Compound; Space group; Method; Remark; ω_max(Γ) [cm^-1]
Sr4SnTe5; R-3m, no. 166; PBEsol; without LO-TO splitting; 160
ScNi4Cu; F-43m; r2SCAN; without LO-TO splitting; 395